Calculated properties

[rev-vdW-DF2] indium monosulfide in P-6m2, no. 187, atomically thin sheet, 3L: ionization energy = 6.13 eV
[HSE06@PBE] Hf3 S1 Se5 in Cm, no. 8, atomically thin sheet, 2L: ionization energy = 5.99 eV
[PW91] molybdenum ditelluride, atomically thin sheet: ionization energy = 4.85 eV
[PBE] zinc-blende SiGe, (110) slab, hydrogen-terminated film, 9.8 Å thick: ionization energy = 4.59 eV
[PBE+D3(BJ)] S3 Se1 Sn2 in P-3m1, no. 164, atomically thin sheet, 2L: ionization energy = 6.42 eV
[HSE06@PBE] 2H-germanium carbide, (10-10) slab, hydrogen-terminated film, 14.0 Å thick: ionization energy = 4.86 eV
[r²SCAN] Pb1 S1 Se1 Sn1 in R3m, no. 160, (11-20) slab, 8.4 Å thick film: ionization energy = 4.60 eV
[rev-vdW-DF2] 2H-tungsten ditelluride, atomically thin sheet, 4L: ionization energy = 4.88 eV
[PBE] SnGeSeTe in R3m, (11-20) surface, 4.2 Å film: ionization energy = 4.64 eV
[PBE+D3(BJ)] Cl3 K2 Na1 in P-3m1, no. 164, (11-20) slab, 8.6 Å thick film: ionization energy = 5.98 eV
[LDA] tetradymite-type Sb2SeTe2, atomically thin sheet, 2L: ionization energy = 5.00 eV
[PBEsol] Bi1 Br1 I5 Sb1, atomically thin sheet (remark: doubtful): ionization energy = 6.23 eV
[PBE] Ga1 In1 S3 in Cm, no. 8, (010) slab, 3.8 Å thick film: ionization energy = 5.74 eV
[rev-vdW-DF2] AgAlCl4 in C2/m, sheet, 3 layers: ionization energy = 6.65 eV
[PBE] HT-clinoenstatite magnesium metasilicate, (001) slab, 9.9 Å thick film: ionization energy = 6.16 eV
[AM05] Mo3 S1 Se5, atomically thin sheet (remark: doubtful): ionization energy = 5.48 eV